At the RPA@r²SCAN level, NbNi<sub>2</sub> [I4/mmm] shows a ΔE<sub>f</sub> of -0.24 eV/atom.
At the PBEsol level, Mn<sub>3</sub>Co<sub>4</sub>Ni<sub>5</sub> [Pmm2] shows a ΔE<sub>f</sub> of -0.01 eV/atom.
At the LDA level, Au<sub>2</sub>ScInS<sub>4</sub> [P222<sub>1</sub>] (remark: doubtful: it includes the strain energy of another functional's geometry) shows a ΔE<sub>f</sub> of -0.67 eV/atom.
At the r2SCAN level, AcLaTl<sub>2</sub>Te<sub>3</sub>Se [P1] shows a ΔE<sub>f</sub> of -1.43 eV/atom.
According to PET-OMat-S (machine-learned potential), In<sub>2</sub>SnGeGa<sub>2</sub>Te<sub>6</sub> [Amm2] has a ΔE<sub>f</sub> of -0.22 eV/atom.
At the PBEsol level, Ca2LuAu7P3 [I-4m2] shows a ΔE<sub>f</sub> of -0.57 eV/atom.
At the PET-OMat-S (machine-learned potential) level, Cd<sub>2</sub>HgZnSe<sub>4</sub> [Ima2] shows a ΔE<sub>f</sub> of -0.52 eV/atom.
At the BLYP level, MgInSnP [P4mm] shows a ΔE<sub>f</sub> of -0.15 eV/atom.
At the rMS-RPBEl level, BeZn<sub>4</sub>Se<sub>4</sub>Te [R3m] (remark: doubtful: it includes the strain energy of another functional's geometry) shows a ΔE<sub>f</sub> of -0.58 eV/atom.
According to MACE-MPA-0 (machine-learned potential), RhCoAl<sub>2</sub> [Fm-3m] has a ΔE<sub>f</sub> of -0.82 eV/atom.
At the SevenNet-l3i5 (machine-learned potential) level, Ba<sub>3</sub>InO<sub>4</sub>F [I4/mcm] shows a ΔE<sub>f</sub> of -2.51 eV/atom.
At the MACE-MPA-0 (machine-learned potential) level, CdRuNi<sub>2</sub>C [P4/mmm] shows a ΔE<sub>f</sub> of 0.13 eV/atom.
At the r²SCAN+rVV10 level, CeNiMg [P-62m] shows a ΔE<sub>f</sub> of -0.13 eV/atom.
At the PET-OMat-S (machine-learned potential) level, ZrSnPt2S8 [C2/m] shows a ΔE<sub>f</sub> of -0.61 eV/atom.
According to PBEsol, Mg<sub>2</sub>Pb<sub>3</sub>S<sub>3</sub>Se<sub>2</sub> [Imm2] has a ΔE<sub>f</sub> of -0.81 eV/atom.
At the HSE06 level, LiCa<sub>5</sub>Hg<sub>5</sub>Sn [Imm2] shows a ΔE<sub>f</sub> of -0.53 eV/atom.